Formula	Space group	Case	Theory	Remark	Result
Cd5ZnSe6	R3	neutral Se vacancy (site 1 of 4), 24-atom cell	DFT (PBE)	doubtful	calculated largest energy gap near the Fermi level 1.096 eV
cubic AgCuNiAl	F-43m	-	DFT-LDA	-	electronic DOS in a window of about ±0.4 eV centered on the Fermi energy 0.411 states/eV per atom